Calculated properties

Q: What does r²SCAN give for O-site H (H(O)) in ordered Hf0.5Zr0.5O2 (space group P21) (ordered alloy, 2a site coordinated by 2 Zr, 1 Hf and 1 O at an average distance of 2.21 Å) (remark: this charge state isn't settled)?
A: The Bader charge of the H atom in charge state -2 is -0.71 e and the Bader charge of the H atom in charge state -3 is -0.84 e.

Q: What does r2SCAN + Boltzmann transport with a constant mean free path give for Pu2C3-type Y2C3 (r2SCAN lattice parameters and atomic positions) (remark: this method missed its lab check; the bands' parts of the mean Hall coefficient nearly cancel, so unequal scattering could change even its sign)?
A: The nH(295 K) from the magnitude of the mean Hall coefficient is 0.516 ×10²² cm⁻³ and the Hall mobility at 295 K normalized to a 1 nm mean free path is 2.19 cm²/(V s).

Q: What does HSE give for a Si dangling bond (backed by two Si and one O) near the interface of SiO2 on Si(001) under 1.5% biaxial tension (depth in Si = 0.8 Å, relative to interface 2) (remark: one site in one model; one charge is only metastable; this method failed its lab check)?
A: The E − Ev of Si for the vertical -1 → 0 transition is 0.82 eV, the reorganization energy in the final charge state, q = -1 → 0 is 0.41 eV and the ΔQ = (Σ mi ΔR_i²)^½ between charge states 0 and -1 is 6.1 amu^½ Å.

Q: What does rev-vdW-DF2 give for an antiparallel bilayer of CdI2-type PbCl2 on InSe in AbbA AcB stacking (anion positions in capital letters, lowest plane first, strained to remove the lattice mismatch) (remark: not checked against measurements)?
A: The electrostatic potential difference (vacuum above minus vacuum below) is 26.2 mV.

Task: estimate the harmonic transition-state theory on RPBE//rev-vdW-DF2 result for TaI5* → TaI4* + I* on the Si-terminated TaSi2(10-12) surface (remark: the surface itself rearranges; the saddle has no imaginary mode on a rigid slab; the saddle is mainly another motion than the bond's breaking; further bonds break past the saddle).
Answer: log10 of the reverse rate coefficient in s⁻¹ per surface site at 300 °C, for unit coverages of the reacting species 1.2

Q: What does PBE0-D3(BJ) give for the gas-phase reaction SiHMe(OEt)2 → Si(OEt)2 + CH4 (remark: the same calculation in ωB97M-V missed its lab check)?
A: The ΔH‡_298K for a single step is 343.1 kJ/mol and the ΔS‡ (298 K, 1 bar), one step is 1 J/(mol K).

Q: What does HSE give for a Mg–vacancy defect pair (Mg(Si)–V(N)) in β-Si3N4 (charge -2, spin 1/2, on the N site with 3 Si at a mean 1.73 Å, about Cs symmetry, nucleus: N with 3 Si at 1.72 to 1.78 Å, 1.78 Å from the atom with the most spin, mean of 2 alike)?
A: The a_iso(¹⁴N) is 19.0 MHz, the b(¹⁴N) in A∥ = a + 2b is 2.07 MHz, the ¹⁴N NQCC is -2.29 MHz, the EFG asymmetry (Vxx − Vyy)/Vzz is 0.07, the spin-up minus spin-down electron count in the atom's Voronoi cell is 0.044 electrons and the net s-electron spin within the atom's projector augmented-wave sphere is 0.006 electrons.

Q: What does r2SCAN+rVV10 give for the reaction O-Si(nPr)(OMe)2* + H2O → O-Si(nPr)(OH)(OMe)* + MeOH (co-reactant's ligand exchange; following O-H* + Si(nPr)(OMe)3 → O-Si(nPr)(OMe)2* + MeOH; the grafted Si is bonded to one O of the surface) on amorphous SiO2 with 4.1 OH per nm² (1.45 nm² cell) (remark: this method missed its lab check on barriers; one patch of a glass that a learned potential made)?
A: The activation energy with respect to the adsorbed reactant is 0.98 eV, the energy of the transition state above the separated reactants is 0.57 eV, the reverse activation barrier measured from the adsorbed final state is 0.78 eV and the overall activation energy, largest rise from any state to a later one, with desorption included is 0.98 eV.

Q: What does HSE give for interstitial Mg (Mg(i)) in trigonal LiNbO3 (remark: a lower state may be missing; a further charge may be stable; this method missed its lab check)?
A: The q_min (lowest stable charge state) is 0.00 e.

Task: estimate the GGA-PBEsol result for ZnO in the flat-layer P6_3/mmc-type hexagonal structure (planarity imposed), 50% of cation sites occupied by Ca (zero stress, one Zn24Ca24O48 special quasirandom structure (SQS)) (remark: not checked against measurements).
Answer: lattice constant a 3.670 Å and c lattice parameter 4.658 Å

Q: What does PBE0-D3(BJ)//ωB97X-D3(BJ) give for the gas-phase dissociative ionization e⁻ + AuCl(CNMe) → AuCl⁺ + CNMe + 2 e⁻ (CNMe: methyl isocyanide) (remark: not checked against measurements)?
A: The thermochemical threshold at 0 K is 13.21 eV.

Q: What does ωB97M-V/SMD//B3LYP-D4 give for the aqueous cleavage of the Ga-N bond of [Ga(OH)3-NH2]⁻ (a cluster model of GaN in an alkali) by acid hydrolysis with H3O⁺ (3 further explicit waters, etchant at 1 mol/L, hydrolysis) (remark: this method missed its lab check; the metal has fewer neighbors than in many solids, so may react far more easily than its film; the metal may hold too few waters; ωB97M-V's barriers on metals are below measured ones)?
A: The gas-phase electronic contribution to the activation free energy at 25 °C is 13.7 kJ/mol, the continuum solvation component of the Gibbs free energy barrier at 25 °C is 32.2 kJ/mol, the zero-point vibrational energy (ZPVE) contribution to the Gibbs energy of activation at 25 °C is -6.5 kJ/mol, the thermal enthalpy contribution to ΔG‡ at 25 °C is -0.3 kJ/mol and the −TΔ‡S (25 °C) is -0.2 kJ/mol.